Calculations on Sc7NCl12 (R-3, #148) with r²SCAN yield a G of 25.7 GPa, a Young's modulus (Y) of 61.5 GPa, a Poisson ratio of 0.20, a ρ of 2.94 g/cc, an incompressibility K of 33.8 GPa and a universal anisotropic index of 0.07.
Calculations on Dy2O2(CN2) (P-3m1, #164) with r²SCAN yield a G of 28.1 GPa, a Young's modulus (Y) of 78.8 GPa, a Poisson ratio of 0.40, a ρ of 6.80 g/cc, an incompressibility K of 134 GPa and a universal anisotropic index of 5.9.
With r²SCAN, we obtain for the Co-Rh-Ir-Pt compound Co2Rh2IrPt2 (C2/m, #12) a G of 106 GPa, a Young's modulus (Y) of 278 GPa, a Poisson ratio of 0.31, a ρ of 15.7 g/cc, an incompressibility K of 247 GPa and a universal anisotropic index of 0.92.
Calculations on C5H5AgO4 (C2/c, #15) with r2SCAN+rVV10 yield a G of 5.4 GPa, a Young's modulus (Y) of 14.2 GPa, a Poisson ratio of 0.32, a ρ of 2.64 g/cc, an incompressibility K of 12.7 GPa and a universal anisotropic index of 6.7.
With r²SCAN, we obtain for EuBi2O4Cl (P4/mmm, #123) a G of 37.5 GPa, a Young's modulus (Y) of 96.3 GPa, a Poisson ratio of 0.28, a ρ of 8.13 g/cc, an incompressibility K of 67.3 GPa and a universal anisotropic index of 2.0.
With r²SCAN, we obtain for the Pt-Au compound Pt2Au3 (R-3m, #166) a G of 40.7 GPa, a Young's modulus (Y) of 114 GPa, a Poisson ratio of 0.40, a ρ of 19.7 g/cc, an incompressibility K of 199 GPa and a universal anisotropic index of 1.1.
Calculations on the Mg-Ag-Al compound MgAg3Al2 (P63/mmc, #194) with r²SCAN yield a G of 19.9 GPa, a Young's modulus (Y) of 55.2 GPa, a Poisson ratio of 0.39, a ρ of 6.48 g/cc, an incompressibility K of 76.4 GPa and a universal anisotropic index of 2.4.
With r²SCAN, we obtain for Sc5AsP4 (I4/m, #87) a G of 67.4 GPa, a Young's modulus (Y) of 165 GPa, a Poisson ratio of 0.23, a ρ of 3.67 g/cc, an incompressibility K of 100 GPa and a universal anisotropic index of 0.32.